First-principles data

Formula	Space group	Method	Result
AmPbF₇	P2₁	r²SCAN	Pb-site V_zz -3.97 ×10²¹ V/m²; electric field gradient asymmetry η at the lead nucleus 0.98
CuY₂Si₃	P6/mmm	r²SCAN	Cu-site V_zz -1.53 ×10²¹ V/m²; electric field gradient asymmetry η at the copper nucleus 0.00; Cu quadrupolar coupling constant C_Q (absolute value) 8.14 MHz; highest nuclear quadrupole resonance frequency of copper 4.07 MHz; Si-site V_zz 1.81 ×10²¹ V/m²; electric field gradient asymmetry η at the silicon nucleus 0.19
GaInZnSe₃S	P1	r2SCAN+rVV10	S-site V_zz -9.39 ×10²¹ V/m²; electric field gradient asymmetry η at the sulfur nucleus 0.45; S quadrupolar coupling constant C_Q (absolute value) 15.8 MHz; highest nuclear quadrupole resonance frequency of sulfur 8.14 MHz
C₁₆H₁₆Au₂Cl₄CuN₁₀	C2/m	r2SCAN+rVV10	Cu-site V_zz -13.7 ×10²¹ V/m²; electric field gradient asymmetry η at the copper nucleus 0.37; Cu quadrupolar coupling constant C_Q (absolute value) 73.0 MHz; highest nuclear quadrupole resonance frequency of copper 37.4 MHz
SnCu₅La₁₂	Immm	r²SCAN	Sn-site V_zz -8.58 ×10²¹ V/m²; electric field gradient asymmetry η at the tin nucleus 0.22
Y8InSb3Te4	R-3m	r2SCAN+rVV10	Sb-site V_zz 1.85 ×10²¹ V/m²; electric field gradient asymmetry η at the antimony nucleus 0.72; Sb quadrupolar coupling constant C_Q (absolute value) 24.3 MHz; highest nuclear quadrupole resonance frequency of antimony 6.74 MHz
InCeRb₂Br₆	P2₁/c	r2SCAN+U	Rb-site V_zz -1.53 ×10²¹ V/m²; electric field gradient asymmetry η at the rubidium nucleus 0.90; Rb quadrupolar coupling constant C_Q (absolute value) 4.95 MHz; highest nuclear quadrupole resonance frequency of rubidium 2.79 MHz; In-site V_zz -1.18 ×10²¹ V/m²; electric field gradient asymmetry η at the indium nucleus 0.83
WCs₂Cl₂F₄	C2/m	r2SCAN+U+rVV10	Cs-site V_zz -6.23 ×10²¹ V/m²; electric field gradient asymmetry η at the cesium nucleus 0.52; Cs quadrupolar coupling constant C_Q (absolute value) 0.517 MHz; highest nuclear quadrupole resonance frequency of cesium 0.108 MHz; W-site V_zz 10.4 ×10²¹ V/m²; electric field gradient asymmetry η at the tungsten nucleus 0.65
CdZn2Se3	Cc	r2SCAN+rVV10	Cd-site V_zz 1.20 ×10²¹ V/m²; electric field gradient asymmetry η at the cadmium nucleus 0.49
ScZnTlF₆	Imma	r²SCAN	Tl-site V_zz -14.7 ×10²¹ V/m²; electric field gradient asymmetry η at the thallium nucleus 0.21; Zn-site V_zz -3.08 ×10²¹ V/m²; electric field gradient asymmetry η at the zinc nucleus 0.03; Zn quadrupolar coupling constant C_Q (absolute value) 9.07 MHz; highest nuclear quadrupole resonance frequency of zinc 2.72 MHz
NbAg₇S₆	P1	r²SCAN	Nb-site V_zz 2.82 ×10²¹ V/m²; electric field gradient asymmetry η at the niobium nucleus 0.67; Nb quadrupolar coupling constant C_Q (absolute value) 21.8 MHz; highest nuclear quadrupole resonance frequency of niobium 3.50 MHz
In₂ZnAg₉	P4/mmm	r²SCAN	Zn-site V_zz 0.72 ×10²¹ V/m²; electric field gradient asymmetry η at the zinc nucleus 0.00; Zn quadrupolar coupling constant C_Q (absolute value) 2.13 MHz; highest nuclear quadrupole resonance frequency of zinc 0.639 MHz; In-site V_zz 0.12 ×10²¹ V/m²; electric field gradient asymmetry η at the indium nucleus 0.00